Simulation summary

DFT-HSE06 predicts that B-site C adjacent to B-site Al in h-boron nitride (at the measured lattice, charge 0, spin 1/2, about C1 symmetry, nucleus: B with 3 N at 1.42 to 1.48 Å, 2.49 Å from the atom with the most spin) (remark: in a test radical the isotropic part was over 25% off the all-electron value) has a ¹¹B Fermi contact term A$_{iso}$ of 6.01 MHz and an A$_{dip}$(¹¹B) (A∥ = A$_{iso}$ + 2A_dip) of 3.50 MHz.